Simulation summary

Within PET-OMat-S (machine-learned potential), TiMo (#12) (+1.5% uniaxial strain along [001]) is found to have a strain energy of 1.347 meV per atom and a σ (uniaxial, tension positive) of 1.781 GPa.

Within GFN1-xTB (tight binding), InGaAs2 (#156) (+0.8% biaxial strain in the (0001) plane) is found to have a strain energy of 1.033 meV per atom and a half-trace of the in-plane stress tensor (compression negative) of 0.811 GPa.

Within GGA-PBEsol, 39R-SiC (-1.5% biaxial strain in the (11-20) plane) is found to have a strain energy of 8.326 meV per atom and a half-trace of the in-plane stress tensor (compression negative) of -8.495 GPa.

Cu2InGaO4 (P-3m1) (+2.4% biaxial strain in the (0001) plane, other dimensions held) was studied in GGA-PBEsol, where its strain energy equals 10.76 meV per atom and its half-trace of the in-plane stress tensor (compression negative) equals 5.923 GPa.

Within PET-OMat-S (machine-learned potential), MoPdGe (#189) (+3% biaxial strain in the (10-10) plane, other dimensions held) is found to have a strain energy of 32.71 meV per atom and a half-trace of the in-plane stress tensor (compression negative) of 10.40 GPa.

Within GGA-PBEsol, MnFe2 (#12) (+0.75% biaxial strain in the (001) plane) (remark: doubtful) is found to have a strain energy of 1.825 meV per atom.

Within GFN1-xTB (tight binding), In6PAs5 (#6) (+1.5% shear strain between [001] and [100]) is found to have a strain energy of 0.239 meV per atom and a τ of 0.191 GPa.

Y2Sc3N5 (#12) (-1.6% uniaxial strain along [100]) was studied in MACE-MPA-0 (machine-learned potential), where its strain energy equals 3.760 meV per atom and its σ (uniaxial, tension positive) equals -5.755 GPa.

Pt2Ni2GeSi3 (Pm) (+1.6% biaxial strain in the (001) plane) was studied in PET-OMat-S (machine-learned potential), where its strain energy equals 4.753 meV per atom and its half-trace of the in-plane stress tensor (compression negative) equals 3.324 GPa.

Within GGA-PBEsol, LiSbS2 (#15) (-0.8% uniaxial strain along [010]) is found to have a strain energy of 0.325 meV per atom and a σ (uniaxial, tension positive) of -0.522 GPa.

Within EAM (force field), NiFe (#166) (-1.6% biaxial strain in the (0001) plane) is found to have a strain energy of 7.040 meV per atom and a half-trace of the in-plane stress tensor (compression negative) of -6.909 GPa.

Within GGA-PBE, C54 TiSi2 (#70) (+2.25% biaxial strain in the (001) plane, other dimensions held) (remark: doubtful) is found to have a strain energy of 13.38 meV per atom.

MoSSe (P-6m2) (-1.5% biaxial strain in the (0001) plane) was studied in PET-OMat-S+D3(BJ) (machine-learned potential), where its strain energy equals 6.318 meV per atom and its half-trace of the in-plane stress tensor (compression negative) equals -3.727 GPa.

Fe2PtNi (#65) (+3% biaxial strain in the (010) plane) was studied in GGA-PBEsol (remark: doubtful), where its strain energy equals 20.76 meV per atom.

Within rigid-ion Morse (force field), Ge3SiO8 (R-3) (-1.2% biaxial strain in the (0001) plane) is found to have a strain energy of 4.156 meV per atom and a half-trace of the in-plane stress tensor (compression negative) of -6.470 GPa.

Within GGA-PBEsol, CsCuO2 (#63) (+1.5% biaxial strain in the (001) plane) is found to have a strain energy of 1.446 meV per atom and a half-trace of the in-plane stress tensor (compression negative) of 0.898 GPa.